Q: What does LAK on r2SCAN geometries give for an In atom (bonded to 6 O; 3.93 Å from the defect) at an O vacancy (charge +2; the missing O was bonded to 2 In and 1 Ga; nearest metals Ga at 2.0 Å, In at 2.2 Å, In at 2.6 Å, In at 3.0 Å and Ga at 3.4 Å) in amorphous ternary oxide containing indium and gallium in a mole ratio of 2 to 1 (remark: such values missed their lab check, which had only other elements; a learned potential made the glass)?
A: The ¹¹⁵In NQCC (C_Q) is -140 MHz.

Task: estimate the LAK on r2SCAN geometries result for an In atom (bonded to 6 O; 3.99 Å from the defect) at an O vacancy with one H 2.1 Å away (charge -1; as H on metal; the missing O was bonded to 1 In and 3 Zn; the metals nearest to the vacant site are Zn at 1.6 Å, Zn at 1.9 Å, In at 2.0 Å, Zn at 2.7 Å and Zn at 3.3 Å) in amorphous 3:1:1 indium-gallium-zinc oxide (remark: such values missed their lab check, which had only other elements; a learned potential made the glass; it may ionize in a larger cell; metals trap two of the electrons, and in HSE06 such forms are almost never as stable as charge +1).
Answer: ¹¹⁵In NQCC (C_Q) 136 MHz